First-principles data

BiNaSeTe [R3m, no. 160] | WC | average electron effective mass 0.14 m_0
AuRb4Cl3 [Cmmm, no. 65] | GGA-PBEsol (remark: doubtful) | average electron effective mass 0.61 m_0